Calculated properties

| compound | space group | system | theory | remark | result | experimental value |
|---|---|---|---|---|---|---|
| zinc monoarsenide | Pbca, #61 | - | r2SCAN, of the electrons alone, at long wavelengths | - | birefringence 0.362; refractive index 4.060 | - |
| LiTaTeO₆ | R3, #146 | - | r2SCAN | - | shear modulus 109 GPa; Young's modulus 253 GPa | - |
| Y₂CrSbO₇ | Imma, #74 | temperature: 300 | HSE06 | without scattering by spins | lattice thermal conductivity in its best direction at 300 K by the Boltzmann equation in HSE06 3.60 W/(m K); mean lattice thermal conductivity with one isotope of each element at 300 K by the Boltzmann equation in HSE06 3.17 W/(m K); lattice thermal conductivity along a at 300 K by the Boltzmann equation in HSE06 2.73 W/(m K); lattice thermal conductivity along b at 300 K by the Boltzmann equation in HSE06 3.60 W/(m K); lattice thermal conductivity along c at 300 K by the Boltzmann equation in HSE06 3.17 W/(m K) | - |
| ordered Mg₀.₄Hg₀.₂Zn₀.₄Se | C2, #5 | temperature: 300 | Boltzmann equation in r2SCAN | - | mean lattice thermal conductivity in r2SCAN at 300 K 2.65 W/(m K); lattice thermal conductivity in its worst direction at 300 K by the Boltzmann equation in r2SCAN 2.48 W/(m K); ratio of the best direction's lattice thermal conductivity to the worst's at 300 K by the Boltzmann equation in r2SCAN 1.14; mean width of the phonons, as a share of their frequency, at 300 K by the Boltzmann equation in r2SCAN 1.70 %; share of the lattice thermal conductivity that is tunnelling between modes at 300 K by the Boltzmann equation in r2SCAN 4.03 % | - |
| Bi2Ti4O11 | C2/m | - | r2SCAN | - | density 6.29 g/cm³; energy above competing phases -2 meV/atom; cohesive energy 5.96 eV/atom | Bi2Ti4O11 (C2/c): density 6.1 g/cm³ (single crystal, pycnometric) |
| Nd₂N | R3̄m, #166 | - | rev-vdW-DF2 | - | formation energy -0.96 eV per atom | - |
| Li₃Bi₅(PO₄)₆ | P1, #1 | element: P, hole: whole | r2SCAN, with a whole hole | - | first inflection of the P K edge with a whole hole 2149.7 eV; first peak of the P K edge with a whole hole 2152.9 eV; cross-section at the first peak of the P K edge with a whole hole 0.579 Mb; tallest peak of the P K edge with a whole hole 2152.9 eV | - |
| TcIr₃ | P6₃/mmc, #194 | (202̄1) surface plane | r2SCAN | - | work function 5.28 eV | - |
| ZrMoN | P4/nmm, #129 | (001) surface plane | r2SCAN | - | work function 2.80 eV | - |
| SrAg₄Cd | P6̄m2, #187 | (202̄1) surface plane | PBEsol | - | surface energy 0.87 J/m² | - |
| ordered AgAlTe₁.₅Se₀.₅ | C2, #5 | - | HSEsol | - | calculated least direct gap 2.01 eV; calculated band gap with spin-orbit coupling 1.85 eV; density 5.37 g/cm³; energy above competing phases 11 meV/atom | - |
| LaPd₂Si₂ | C2/c, #15 | - | r2SCAN | - | formation energy -0.90 eV per atom | - |
| β-Al2TiO5 | Cmcm | - | an optimally tuned hybrid (PBE-based) | - | calculated excess of the least direct gap over the band gap, by the optimally tuned hybrid 0.26 eV; tuned share of exact exchange at short range 28.7 %; spread of the Wannier function that it's tuned on 0.98 Å² | - |
| Mg₂GaAsN₄ | Pmn2₁, #31 | - | HSE06 | - | lattice thermal conductivity in its best direction at 300 K by the Boltzmann equation in HSE06 68.55 W/(m K) | - |
| ordered Mg₀.₅Hg₀.₅O | R3̄m, #166 | temperature: 300 | Boltzmann equation in the hybrid HSE06 | - | mean lattice thermal conductivity at 300 K by the Boltzmann equation in HSE06 17.63 W/(m K); lattice thermal conductivity in its worst direction at 300 K by the Boltzmann equation in HSE06 13.52 W/(m K); ratio of the best direction's lattice thermal conductivity to the worst's at 300 K by the Boltzmann equation in HSE06 1.91; mean width of the phonons, as a share of their frequency, at 300 K by the Boltzmann equation in HSE06 2.59 %; share of the lattice thermal conductivity that is tunnelling between modes at 300 K by the Boltzmann equation in HSE06 1.30 % | - |
| ordered Mg₀.₅Cd₀.₅SiAs₂ | I4̄, #82 | - | HSE06 | - | calculated least direct gap 1.91 eV; density 4.32 g/cm³; energy above competing phases -2 meV/atom | - |
| Cd₂MnTe₃ | P3m1, #156 | (011̄3) surface plane | r2SCAN+rVV10 | - | surface energy 0.45 J/m² | - |
| MgZr3 | Pm-3n | - | r2SCAN | - | formation energy 0.12 eV per atom | - |
| MnCo₂Ga₄ | P4/mmm, #123 | j: 1.1, double counting: fixed, bands: r2scan, kelvin: 600 | r2SCAN+DMFT at 600 K with J = 1.1 eV and a fixed double counting, paramagnetic, with an assumed rate for phonons | - | paramagnet's resistivity at 600 K by DMFT 117 μΩ cm; paramagnet's Seebeck coefficient at 600 K by DMFT 10.5 μV/K | - |
| Nd₃MnBi₅ | P6₃/mcm, #193 | - | r2SCAN+rVV10 | 4f levels left out | calculated band gap 0.00 eV | - |
| MnFeGaO4 | Imma | temperature: 300 | Boltzmann equation in the hybrid HSE06 | - | mean width of the phonons, as a share of their frequency, in HSE06 at 300 K 2.0 %; share of the lattice thermal conductivity that is tunnelling between modes at 300 K by the Boltzmann equation in HSE06 3.39 % | - |
| CsZnI₃ | Cmc2₁, #36 | - | r2SCAN+rVV10 | - | calculated band gap 3.50 eV | - |
| Ti5B6 | Cmmm | - | isotropic Eliashberg theory in r2SCAN | - | superconducting temperature by isotropic Eliashberg theory 0.0 K | - |
| ThMnAl | Imma, #74 | - | r2SCAN+rVV10 | - | volume 20.7 Å³ per atom | - |
| ordered Mg₀.₂Zn₀.₈S | P3m1, #156 | - | r2SCAN with independent particles and HSE06's gap, where absorption reaches 1 per μm | - | photon energy at which absorption reaches 1 per μm 3.52 eV | - |
| α-silver orthovanadate | - | - | HSE06 | - | magnetic moment 0.00 μB per atom | - |
| magnesium ferrite | P4₁22, #91 | - | r2SCAN | - | density 4.57 g/cm³; energy above competing phases -25 meV/atom; cohesive energy 5.28 eV/atom | MgFe2O4 (cubic, Fd-3m): density 4.52 g/cm³ |
| MnRh₄In₃ | P4/mmm, #123 | - | r2SCAN | - | magnetic moment 0.59 μB per atom | - |
| CuNiV₄O₁₂ | C2, #5 | temperature: 300 | Boltzmann equation in PET-OMat, on a structure that the potential relaxed and DFT didn't | without scattering by spins | mean lattice thermal conductivity at 300 K by the Boltzmann equation in a learned potential 2.08 W/(m K); lattice thermal conductivity in its best direction at 300 K by the Boltzmann equation in a learned potential 2.68 W/(m K); lattice thermal conductivity in its worst direction at 300 K by the Boltzmann equation in a learned potential 1.45 W/(m K); ratio of the best direction's lattice thermal conductivity to the worst's at 300 K by the Boltzmann equation in a learned potential 1.85; mean lattice thermal conductivity with one isotope of each element at 300 K by the Boltzmann equation in a learned potential 2.08 W/(m K); lattice thermal conductivity along a at 300 K by the Boltzmann equation in a learned potential 1.87 W/(m K) | - |
| YCu₂ | Imma, #74 | (121) surface plane | r2SCAN | - | work function 3.44 eV | - |
| Ir₃Ge₇ | Im3̄m, #229 | - | r2SCAN | - | volume 16.5 Å³ per atom | - |
| Li₃Cu₂Zn₄ | P3̄m1, #164 | - | r2SCAN | - | resistivity at 300 K of a square wire 8 nm wide in r2SCAN, with any correction for spin-orbit coupling 14.5 μΩ cm; Drude lifetime of the electrons at 300 K 11.5 fs; phonon-limited resistivity at 77 K by Ziman's formula in r2SCAN, with any correction for spin-orbit coupling 1.16 μΩ cm; plasma energy in r2SCAN 7.72 eV; rise of the phonon-limited resistivity with temperature at 300 K in r2SCAN, with any correction for spin-orbit coupling 0.370 % per K; ratio of the highest to the lowest resistivity by direction in r2SCAN, with any correction for spin-orbit coupling 1.55 | - |